First-principles data

At the transition-state theory on rev-vdW-DF2//r²SCAN+rVV10 level, the reaction HfCp(OMe)3 → C8H13HfO3* + H* (by C-H scission; HfCp(OMe)3 = (cyclopentadienyl)trimethoxohafnium) at a full inhibitor layer of aniline (bound by aniline → C6H6N* + ½ H2; 1.9 per nm²), less one molecule per cell, on bare Ru(0001) (1.57 nm² cell, gas at 10 Pa) (remark: not checked against measurements; assumes that the H is carried off; with estimated vibrations) shows a log10 of the net rate per site in s⁻¹, ignoring competing reactions (150 °C) of 4.1, a log10 of the net rate per site in s⁻¹, ignoring competing reactions (250 °C) of 4.0 and a log10 of the net rate per site in s⁻¹, ignoring competing reactions (350 °C) of 3.2. According to transition-state theory on ωB97M-V//r²SCAN+rVV10, the reaction O-H* + SnCl4 → O-SnCl3* + HCl on methylated amorphous SiO2 with 2.8 × 10¹⁴ Si-CH3/cm² and 1.4 × 10¹⁴ OH/cm² (SiOCH model) (A = 1.45 nm², P = 10 Pa) (remark: r2SCAN+rVV10 missed its lab check on sticking probabilities; one patch of a glass that a learned potential made; the slab may have a lower form) has a log10 of the net rate per site in s⁻¹, ignoring competing reactions (150 °C) of -3.9, a log10 of the net rate per site in s⁻¹, ignoring competing reactions (250 °C) of -3.3, a log10 of the net rate per site in s⁻¹, ignoring competing reactions (350 °C) of -2.8 and a log10 of the net rate per site in s⁻¹, ignoring competing reactions (450 °C) of -2.4. At the transition-state theory on rev-vdW-DF2//r²SCAN+rVV10 level, the reaction [C4H10O3Si]H* + HfCl4 → [C4H10O3Si]HfCl3* + HCl at a full inhibitor layer of butyltrihydroxysilane (bound by Si(nBu)(OH)3 + NH2* → SiC4H11O3* + NH3; 3.4 per nm²) on amorphous Si3N4 with 4.3 NH2 and 4.3 NH per nm² (1.16 nm² cell, gas at 10 Pa) (remark: not checked against measurements; from a constrained structure, not a true saddle; its edge-sharing tetrahedra may be unusually reactive; one patch of a glass that a learned potential made; the slab has a lower form; the top may be a constrained point on the way into the layer; with estimated vibrations) shows a log10 of the net rate per site in s⁻¹, ignoring competing reactions (150 °C) of 1.9, a log10 of the net rate per site in s⁻¹, ignoring competing reactions (250 °C) of 1.2 and a log10 of the net rate per site in s⁻¹, ignoring competing reactions (350 °C) of 0.7. At the transition-state theory on HSE06-D3(BJ)//r²SCAN+rVV10 level, the reaction Mo(cht)(CO)3 → Mo(cht)(CO)2* + CO (Mo(cht)(CO)3 = tricarbonyl(cycloheptatriene)molybdenum) at a full inhibitor layer of (dimethylamino)trimethylsilane (bound by SiMe3(NMe2) + H* → SiC3H9* + C2H7N; 2.7 per nm²) on amorphous Al2O3 with 7.2×10¹⁴ OH/cm² (A = 1.11 nm², P = 10 Pa) (remark: not checked against measurements; a spectator ligand has slipped on or left its metal; one patch of a glass that a learned potential made; the slab has a lower form; with estimated vibrations) shows a log10 of the net rate per site in s⁻¹, ignoring competing reactions (150 °C) of -19.8, a log10 of the net rate per site in s⁻¹, ignoring competing reactions (250 °C) of -16.4 and a log10 of the net rate per site in s⁻¹, ignoring competing reactions (350 °C) of -14.1.